Computed values

HSE06 on r²SCAN geometries predicts that an O atom (bonded to 2 In and 2 Zn; 2.46 Å from the defect) at an O vacancy holding two H (charge 0; as two H on metals; the missing O was bonded to 2 In and 1 Zn; nearest metals In at 2.0 Å, In at 2.1 Å, Zn at 2.2 Å, Ga at 2.9 Å and Zn at 3.3 Å) in amorphous InGaZnO4 (cooled at 3 K/ps) (remark: such values missed their lab check; a learned potential made the glass) has a NQCC C_Q for ¹⁷O of -4.26 MHz.
LAK on r²SCAN geometries predicts that an O atom (bonded to 3 Ga; 3.11 Å from the defect) at an O vacancy holding two H (charge +2; as one H on metal and a hydroxyl; the missing O was bonded to 3 Ga; nearest metals Ga at 1.8 Å, Ga at 1.9 Å, Ga at 2.4 Å, Ga at 3.1 Å and Ga at 3.5 Å) in amorphous Ga2O3 (remark: such values missed their lab check; a learned potential made the glass) has a NQCC C_Q for ¹⁷O of 5.94 MHz.